Calculated properties

crystal & space group & case & method & calculated VBM–CBM gap [eV] & observed \\
\hline
GaAlPN & P3m1, no. 156 & - & vdW-DF3-opt2 & 0.00 & - \\
Sr2AuAs & Fm-3m, no. 225 & - & vdW-DF3-opt1 & 0.45 & - \\
LaNiGe & I4_1md, no. 109 & - & HSE12s & 0.00 & - \\
ZrSnS2Te2 & P3m1, no. 156 & +0.75% uniaxial strain along [11-20] & LDA & 0.00 & - \\
Ca2CdWO6 & R3 & - & r2SCAN+D3(BJ) & 3.61 & - \\
GaAl3P2Sb2 & P-4m2 & +2% uniaxial strain along [001] & r²SCAN & 1.10 & - \\
ZnZr3N4 & I4/mmm, no. 139 & - & r2SCAN+D3(BJ)+SOC & 0.00 & - \\
ordered In0.5Ga0.5Te & P3m1, no. 156 & +2.4% biaxial strain in the (0001) plane, other dimensions held & HSEsol & 0.45 & - \\
stannite copper cadmium tin sulfide & I-42m, no. 121 & - & HISS & 1.81 & band gap = 1.39 eV (tetragonal) \\
MgBe2P2 & P-3m1, no. 164 & - & GW (G0W0@r2SCAN) & 1.65 & - \\
Hf2Nb2NiPd & P4mm & - & HISS & 0.00 & - \\
Sc3Sn & P63/mmc & - & GGA-PBEsol & 0.00 & - \\